DFT results

compound  symmetry  method  result
C₁₂H₃₂Br₂CuO₁₀  P-1  r²SCAN+rVV10 shifted to the HSE06 gap  onset of direct absorption at 1 per μm 3.45 eV; calculated onset above band gap 0.25 eV; onset of direct absorption at 10 per μm 4.48 eV; direct absorption at 589 nm 0.00 per μm; efficiency of an ideal solar cell 0.5 μm thick by direct absorption 1.1 %
CdGaBr5  C2/c  r²SCAN+rVV10 shifted to the HSE06 gap  refractive index at long wavelengths 1.93; electronic permittivity 3.71; refractive index at 589 nm 2.00; birefringence at long wavelengths 0.063; birefringence at 589 nm 0.069; Abbe number 18
SrTm2O4  Pnma  r²SCAN shifted to the HSE06 gap  refractive index at 589 nm (along a) 1.91; refractive index at 589 nm (along b) 1.94; refractive index at 589 nm (along c) 1.93
Sc2Al3  Fdd2  r²SCAN  bulk modulus 83 GPa
PtCoZr₂  Pmc2₁  r²SCAN  volume 17.8 Å³/atom
Ga₄Pt₂SrBa  Amm2  r²SCAN  mean Bader charge (Ba) 1.23 e; mean Bader charge (Sr) 1.40 e; mean Bader charge (Pt) -1.48 e; mean Bader charge (Ga) 0.08 e
AgBaP  P-6m2  r²SCAN+rVV10  elastic constant (C11) 125 GPa; elastic constant (C12) 43.9 GPa; elastic constant (C13) 25.9 GPa; elastic constant (C33) 96.2 GPa; elastic constant (C44) 27.9 GPa
Fe₆La₁₂Ge  Im-3  r²SCAN  elastic constant (C11) 45.7 GPa; elastic constant (C12) 30.5 GPa; elastic constant (C44) 14.3 GPa
Zn₃Pd₄Ca₂  Cmce  r²SCAN  permittivity at 633 nm (ε1) -8.5; permittivity at 633 nm (ε2) 14
Ba2LaGaSe5  Cmc21  r²SCAN+rVV10  quadrupole coupling size (Ga) 21.9 MHz; highest NQR line (Ga) 11.0 MHz
IrPSeS₃  C2/m  r²SCAN+rVV10  mean Bader basin volume (Ir) 16.4 Å³; mean Bader basin volume (P) 11.9 Å³; mean Bader basin volume (Se) 24.2 Å³; mean Bader basin volume (S) 24.1 Å³
CeCuIn  P-62m  r²SCAN  volume 22.6 Å³/atom
Sr₄Te₃I₂  C2/m  r²SCAN+rVV10  volume 41.2 Å³/atom
Na6BiF12  P-1  r²SCAN shifted to the HSE06 gap  refractive index at long wavelengths 1.50; electronic permittivity 2.24; refractive index at 589 nm 1.57; birefringence at long wavelengths 0.225; birefringence at 589 nm 0.376; onset of direct absorption at 1 per μm 2.82 eV
InAg₂Ca₅  I4/mcm  r²SCAN  mean Bader basin volume (Ca) 17.8 Å³; mean Bader basin volume (Ag) 42.4 Å³; mean Bader basin volume (In) 69.3 Å³
Li5TcN4  Pmmn  r²SCAN  volume 10.6 Å³/atom